SnC (P63mc, no. 186) was studied in r2SCAN, where its atomic volume equals 16.1 Å^3/atom.